DFT results

Calculations on a bilayer of GaSe-type GaInS2 (S-Ga-In-S from the bottom) on PtSe2 sliding from AbC AccA to AbC BaaB stacking (registry given bottom first, anions in caps, strained to a shared lattice constant a) with DFT (LDA) (remark: not checked against measurements) yield a peak interlayer shear stress (out of AbC BaaB stacking) of 466 MPa.

Calculations on F on O's site in amorphous In-Ga-Zn oxide (In:Ga:Zn = 5:1:6) with DFT-HSE06 (remark: a learned potential made the glass; not checked against measurements; some of the neutral vacancies are shallow in r2SCAN, and may ionise in a larger cell) yield a standard deviation over sites of the Fermi level, counted upwards from the conduction band minimum, at which the ion takes two electrons and parts into a neutral O vacancy and a distant ion (charge +1) of 0.28 eV.

With r2SCAN+rVV10, we obtain for the band of the Si-O stretch of O bonded to Hf and Si (one mode per cell) at the reacting site after the step Hf-O-H* + GaMe3 → Hf-O-GaMe2* + CH4 (earlier: HfCl4 binds at O-H and loses Cl as HCl, then H2O replaces the grafted group's Cl with OH, releasing HCl (three times)) on low-cristobalite SiO2(101) (single-silanol coverage: 4.9 nm⁻²) (1.6 nm² surface cell) (remark: not checked against measurements; the product may have lower forms) an infrared intensity (per cell, field normal to the surface) of 200 km/mol.

With DFT-PBEsol, we obtain for the band of the O-H stretch of OH bonded to Ga and In (one mode per cell) at the reacting site after the step O-HfCl3* + H2O → O-HfCl2(OH)* + HCl (earlier: HfCl4 binds at O-H and loses Cl as HCl) on amorphous InGaZnO4 with 6.9 OH/nm² (1.2 nm² surface cell) (remark: not checked against measurements; one small patch, and a learned potential made the glass; other bonds also changed, which the equation doesn't show; the product may have lower forms; rough, from few k-points) an infrared intensity (per cell, summed over both in-plane directions) of 150 km/mol.

Calculations on Ca on Ga's site next to Ge on Ga's site in wurtzite GaN (P63mc) (in its lowest form at each charge) with HSEsol (remark: not checked against measurements) yield a relaxation volume (charge +1, Fermi level at the valence band top) of 9.8 Å³, a relaxation volume (charge +1, Fermi level at the conduction band bottom) of 15.6 Å³, a slope of the formation energy with tensile biaxial strain in the (001) plane (charge +1, Fermi level at the valence band top) of -242 meV/%, a slope of the formation energy with tensile strain under uniaxial stress along [100] (charge +1, Fermi level at the valence band top, minimum over orientations) of -83 meV/% and a slope of the formation energy with tensile strain under uniaxial stress along [100] (charge +1, Fermi level at the valence band top, maximum over orientations) of -77 meV/%.

With LAK on r2SCAN geometries, we obtain for an In atom (bonded to 5 O at 2.00 to 2.36 Å) in amorphous In-Ga-O with In:Ga = 1:2 (undefected host, quenched structure no. 6) (remark: such values missed their lab check, which had only other elements; a learned potential made the glass) a quadrupole coupling C_Q of ¹¹⁵In of -298 MHz.

With DFT-r2SCAN, we obtain for bcc Mo Σ3 (111)[1-10] symmetric tilt grain boundary containing Ar solute (1 solute atom per 0.69 nm²) (remark: not checked against measurements) a free-surface segregation energy from a substitutional site in bulk Mo (negative if bound) (solute left where the cleavage finds it) of -6.79 eV.

Calculations on a C atom (bonded to 2 H, C and Al; one of 3 alike) of intact adsorbed AlEt3 on fully NH-covered TiN(111), with NH on the N sites that continue the bulk lattice (surface coverage 1.08 nm⁻²) with r2SCAN on r2SCAN+rVV10 geometries (remark: an idealized termination) yield a Bader charge of C (ground state) of -0.61 e and a range of the initial-state C 1s shifts over the like atoms (highest less lowest) of 0.09 eV.

With DFT-HSE06, we obtain for the gallium–magnesium complex (GaAl–MgAl) in α-Al2O3 (charge 0, spin 1/2, about C1 symmetry, nucleus: Al with 6 O at 1.83 to 2.01 Å, 1.84 Å from the atom with the most spin) a quadrupole coupling eQVzz/h of ²⁷Al of 2.91 MHz, a field-gradient asymmetry η of 0.79, a net spin on the atom (in its Voronoi cell) of -0.008 electrons, a net s spin on the atom (in its PAW sphere) of -0.003 electrons, a net p spin on the atom (in its PAW sphere) of -0.005 electrons and a net d spin on the atom (in its PAW sphere) of -0.002 electrons.

With DFT-r2SCAN, we obtain for a single Cl-for-O substitution in an amorphous oxide with cation composition In:Ga:Zn = 2:1:2 (remark: a learned potential made the glass; not checked against measurements) a standard deviation over sites of the reaction energy of filling the O vacancy (from ½Cl2, charge +2 when empty and +1 when filled, Fermi level at the conduction band minimum) of 0.49 eV.

Calculations on a single Si atom on freestanding graphene with one C monovacancy with HSE06-D3(BJ) on r2SCAN+rVV10 geometries (remark: r2SCAN+rVV10 missed the one such barrier measured; partly strain, at r2SCAN+rVV10's lattice constant) yield an energy relative to an adatom on the pristine sheet (at the transition state for passing through) of -7.85 eV.

With r2SCAN+rVV10, we obtain for the etch step (*C)2(*CH)CH + HF(g) → (*C)2CHF + *CH2 (HF breaking the C-C dimer bond) on diamond(100)-(2×1), with one H on each dimer atom (1.01 nm² cell) (remark: not checked against measurements) an adsorption energy before reaction (negative if bound) of -0.18 eV and a reaction energy (from the separated reactants to the product) of 1.40 eV.

Calculations on an O atom (bonded to 1 In and 3 Zn; 3.47 Å from the defect) at an O vacancy (charge 0; the missing O was bonded to 4 Zn; nearest metals Zn at 1.6 Å, Zn at 1.8 Å, Zn at 1.9 Å, Zn at 2.1 Å and Zn at 3.5 Å) in amorphous In-Zn-O with In:Zn = 1:3 with DFT-r2SCAN (remark: such values missed their lab check; a learned potential made the glass) yield a quadrupole coupling C_Q of ¹⁷O of -1.78 MHz and a field-gradient asymmetry η of 0.67.

Calculations on the zinc–fluorine complex (Zn_In–F_i) in bixbyite In2O3 (No. 206) (net charge -1, electron spin 1/2, host In site with 6 bonds to O averaging 2.18 Å, symmetry close to C1) with DFT-HSE06 yield a net spin on all the F atoms of 0.05 electrons, a net spin on all the In atoms of -0.01 electrons, a net spin on all the O atoms of 0.96 electrons and a net spin on all the Zn atoms of 0.00 electrons.

Calculations on La on Zr's site next to N on O's site in HfZrO4 (Pc) (polar orthorhombic phase, Hf and Zr in alternate (001) planes, charge +1, spin 1/2, on the O site with 2 Hf and 2 Zr at a mean 2.19 Å, about C1 symmetry, nucleus: O with 2 Zr at 2.01 to 2.24 Å and 1 Hf at 2.10 Å, 2.63 Å from the atom with the most spin) with r2SCAN on HSE06 geometries yield a quadrupole coupling eQVzz/h of ¹⁷O of 1.53 MHz and a net spin on the atom (in its Voronoi cell) of 0.030 electrons.

With LC-ωPBE-D3(BJ)/SMD//B3LYP-D4, we obtain for the aqueous-phase reaction of OH⁻ and N(CH3)4⁺ with the silicon cluster model SiHF2-SiH3 that breaks the Si–Si bond (3 extra explicit H2O, [preassociated etchant] = 1 M, associative alternative to the lowest-energy path found) (remark: this method missed its lab check; rough, as a constrained structure stands in for a saddle) a Gibbs energy barrier at 25 °C (largest rise from the reactants or any minimum reached first) of 69.1 kJ/mol.

Calculations on the aqueous cleavage of the Si-C bond of SiH-CH2 at a corner of the cage Si4(CH2)6, whose other corners bear H (a cluster model of SiC) by F⁻ (3 further explicit waters, etchant at 1 mol/L, associative path) with ωB97M-V/SMD//B3LYP-D4 (remark: this method missed its lab check; a lower path may exist) yield a gas-phase electronic part of the Gibbs energy barrier at 25 °C of 25.2 kJ/mol, a continuum solvation part of the Gibbs energy barrier at 25 °C of 87.7 kJ/mol, a zero-point part of the Gibbs energy barrier at 25 °C of -0.2 kJ/mol, a thermal enthalpy part of the Gibbs energy barrier at 25 °C of 0.3 kJ/mol and an entropic (-TΔS) part of the Gibbs energy barrier at 25 °C of 54.4 kJ/mol.

Calculations on an AbC–BccB-stacked parallel van der Waals heterobilayer of GaSe-type AlSe on SnS2 (registry given bottom first, anions in caps, strained to a shared lattice constant a) with HSE06 on r2SCAN+rVV10 geometries (remark: not checked against measurements) yield a valence band maximum relative to the vacuum above (at 0.33 of the way from Γ to K) of -6.352 eV, a share of the valence band maximum on layer 1 from the bottom of 6 %, a share of the valence band maximum on layer 2 from the bottom of 94 %, a conduction band minimum relative to the vacuum above (at M) of -4.977 eV, a share of the conduction band minimum on layer 1 from the bottom of 99 % and a share of the conduction band minimum on layer 2 from the bottom of 1 %.

With harmonic transition-state theory on r2SCAN+rVV10//rev-vdW-DF2, we obtain for HN(CH3)2(ads) → N(CH3)2(ads) + H(ads) on Al/Cu-terminated θ-CuAl2(101) (remark: the same calculation in rev-vdW-DF2 missed its lab check on barriers) a log10 of the forward rate constant in s⁻¹ (200 °C) of 3.4, a log10 of the forward rate constant in s⁻¹ (300 °C) of 5.1, a log10 of the forward rate constant in s⁻¹ (400 °C) of 6.3, a log10 of the backward rate constant in s⁻¹ (300 °C, per site at unit coverages) of 1.7 and a log10 of the reaction probability per collision from the gas (300 °C) of -0.5.

Calculations on the sodium interstitial (Na_i) in Ge4SeS3 (No. 2) (atomically ordered alloy, each species in equilibrium with its pure elemental phase) with DFT-HSE06 (remark: a lower state may be missing; not checked against measurements) yield a formation energy with Fermi level in mid gap of 0.15 eV, a most stable charge with Fermi level in mid gap of 1 e and a formation energy with Fermi level at valence band top (charge +1) of -0.67 eV.

Calculations on the gas-phase abstraction SiH(N(CH3)2)3 + CH3 → SiH(N(CH2)(CH3))(N(CH3)2)2 + CH4 with PW6B95-D3(BJ)//ωB97X-D3(BJ) yield a reaction enthalpy at 298 K of -65.8 kJ/mol.

With harmonic transition-state theory on optB88-vdW//rev-vdW-DF2, we obtain for H abstraction from adsorbed SiH2OC(CF3)(CHC(CF3)(O)), giving SiHOC(CF3)(CHC(CF3)(O))* + H*, on Rh(100) (remark: the same calculation in rev-vdW-DF2 missed its lab check on barriers; the saddle is mainly another motion than the bond's breaking; further bonds break past the saddle) a log10 of the forward rate constant in s⁻¹ (200 °C) of 12.3, a log10 of the forward rate constant in s⁻¹ (300 °C) of 12.3, a log10 of the forward rate constant in s⁻¹ (400 °C) of 12.4 and a log10 of the backward rate constant in s⁻¹ (300 °C, per site at unit coverages) of 4.5.

With DFT-r2SCAN, we obtain for an O atom (bonded to 3 In and 1 Zn; to 2 In and 2 Zn without the defect; 3.67 Å from the defect) at interstitial H (charge -1; as a hydroxyl; nearest metals Zn at 2.4 Å, Zn at 2.5 Å, Zn at 2.5 Å, Zn at 2.5 Å and In at 3.1 Å) in amorphous In-Zn-O with In:Zn = 1:2 (remark: such values missed their lab check; a learned potential made the glass; it may ionize in a larger cell; metals trap two of the electrons, and in HSE06 such forms are almost never as stable as charge +1; includes a lasting rearrangement of the glass) a quadrupole coupling C_Q of ¹⁷O of -1.71 MHz and a field-gradient asymmetry η of 0.37.

With rev-vdW-DF2//r2SCAN+rVV10, we obtain for the reaction Al* + 3 F* + 3 C2H6(g) → Al vacancy + Al(C2H5)3(g) + 3 HF(g) at a top Al atom (originally bonded to 5 F) on α-AlF3(11-20) (1.39 nm² cell) (remark: r2SCAN+rVV10 missed its lab check on which materials etch) an overall reaction energy per atom removed of 9.51 eV.

Calculations on interstitial Li in Pb2ZrTiO6 (R3m) (with the pure elements as reservoirs) with DFT-HSE06 (remark: a lower state may be missing; not checked against measurements) yield a formation energy with Fermi level in mid gap of -1.36 eV, a most stable charge with Fermi level in mid gap of 1 e and a formation energy with Fermi level at valence band top (charge +1) of -3.32 eV.

With DFT-r2SCAN, we obtain for the nitrogen–zirconium complex (NO–ZrGa) in β-Ga2O3 (No. 12) (charge state 0, O site with 4 Ga neighbours at 1.87–2.07 Å and Ga site with 6 O neighbours at 1.94–2.07 Å) a Bader charge of Ga (one atom 2.6 Å from the defect's centre) of 1.84 e, a Bader charge of O (one atom 3.0 Å from the defect's centre) of -1.31 e, a Bader charge of O (mean over 4 atoms 3.1 Å from the defect's centre) of -1.31 e, a Bader charge of O (mean over 2 atoms 3.8 Å from the defect's centre) of -1.30 e, a Bader charge of O (one atom 4.0 Å from the defect's centre) of -1.30 e and a Bader charge of O (one atom 4.1 Å from the defect's centre) of -1.30 e.

With PBEsol on HSE06 geometries, we obtain for the sulfur–vacancy complex (SO–VO) in monoclinic HfO2 (charge -1, spin 1/2, on the O site with 3 Hf at a mean 2.08 Å and the O site with 3 Hf at a mean 2.08 Å, about C1 symmetry, nucleus: Hf with 7 O at 2.05 to 2.24 Å, 3.38 Å from the atom with the most spin) (remark: hardly checked against measurements for such a metal; this charge is never the stable one; the orbital term is left out, and may be large; the isotropic part lacks core polarization) an isotropic ¹⁷⁷Hf hyperfine coupling a of 15.2 MHz and an axial ¹⁷⁷Hf hyperfine coupling b (A∥ = a + 2b) of 0.58 MHz.

With r2SCAN+rVV10, we obtain for the band of the antisymmetric Sn-O stretch of O bonded to Hf and three Sn (the higher in wavenumber of 2 such; one mode per cell) at the reacting site after the step HfCl4 → HfCl3* + Cl* on bare rutile SnO2(110) (1.3 nm² surface cell) (remark: the product may have lower forms; less sure, as it couples to atoms that were held) a share of the named motion in the band of 73 %.

With ωB97M-V//ωB97X-D3(BJ), we obtain for the gas-phase protolysis MoH2Cp2 + HN(CH3)2 → MoH(N(CH3)2)Cp2 + H2 (remark: this method missed its lab check on activation energies) an activation enthalpy at 298 K (from separated reactants, singlet path) of 271.8 kJ/mol.

With PBEsol on rescaled r2SCAN geometries, we obtain for an extra He atom in amorphous TiN (mean over cells, without zero-point energy) (remark: not checked against measurements; a learned potential made the glass) a solution energy at the most stable site (per atom, from He gas) of 0.85 eV.

With rev-vdW-DF2, we obtain for the reaction Si2H6* → 2 SiH3* on Ni-terminated δ-Ni2Si(100) (axes b < a < c) precovered with 2.9 PF3 per nm² (supercell area of 1.05 nm²) (remark: this method missed its lab check on clean surfaces' barriers; the barrier may be too high, as the path starts above the reactants' lowest state; the saddle has no imaginary mode on a rigid slab; the layer rearranges into a higher form than its reference, and a lower one may exist; the barrier may be too low, as DFT didn't follow the whole path; an earlier saddle may be higher) an energy of the transition state relative to the gas-phase reactant of -1.85 eV.

With DFT-HSE06, we obtain for an O vacancy with added 2 H near the interface of Al2SiO5 on GaN(0001) (0.8 Å into the amorphous Al2SiO5 from interface 1, the Ga face, (0001), of GaN against Al2SiO5) (remark: one site in one model; the passivant doesn't stay bonded at the defect; its depth differs with its charge; this method missed its lab check) a transition level above valence band of GaN (+4/+2) of 1.32 eV.